Calculations on water-induced Si–N bond scission in aqueous SiF3-NHSi(CH3)3 (a molecular model of SiCN) (extra explicit H2O: 3, medium: pure water, mechanism: associative) with r2SCAN-D4/SMD//B3LYP-D4 (remark: this method missed its lab check; the change with temperature is unreliable; rough, as its top isn't a saddle; ωB97M-V's Si-N barriers are far below those from measured etch rates) yield a lg(k/s⁻¹) per bond from Eyring theory in pure H2O at 80 °C of 7.8 and a lg(k/s⁻¹) per bond from Eyring theory in pure H2O at 160 °C of 7.2. With r²SCAN, we obtain for the 11 O atoms (those within 4 Å of the defect) at an O vacancy (charge +2; the missing O was bonded to 2 Ga and 1 Zn; nearest metals Ga at 1.4 Å, Zn at 2.2 Å, Ga at 2.5 Å, Zn at 2.7 Å and Zn at 2.8 Å) in amorphous mixed oxide of indium, gallium and zinc in the atomic proportions 2:1:3 (remark: not checked against measurements; a learned potential made the glass; includes a lasting rearrangement of the glass; without the cell's charged background, about 0.2 eV higher per unit of positive charge) an average defect-induced change in the initial-state O 1s binding energy of the same atoms of 0.31 eV. Calculations on the phosphorus vacancy in GaP (total spin moment of 0 μB in the +3 charge state and 1 μB in the +2 charge state) with DD-r2SCAN (remark: one charge is never the lowest (negative U); such values missed their lab check) yield a lattice relaxation energy in charge state +3, starting from the relaxed structure of charge state +2 of 0.44 eV, a S (q = +3, from the q = +2 geometry) of 30, an energy of the effective phonon mode at charge +3, 1D configuration coordinate for the +3/+2 transition of 14 meV, a lattice relaxation energy in charge state +2, starting from the relaxed structure of charge state +3 of 0.36 eV, a S (q = +2, from the q = +3 geometry) of 26 and an energy of the effective phonon mode at charge +2, 1D configuration coordinate for the +3/+2 transition of 13 meV. Calculations on phosphorus in an interstitial position in CdMg3Te4 (P-43m) (chemically ordered alloy) with DD-RSH-CAM (remark: a lower state may be missing; spin-orbit coupling matters here, and is left out; a charge may not be stable; this method missed its lab check) yield a (+/0) donor level above the valence band of 1.58 eV, a (+/0) donor level below the conduction band of 1.77 eV, a (0/−) acceptor level above the valence band of 1.61 eV and a (0/−) acceptor level below the conduction band of 1.75 eV.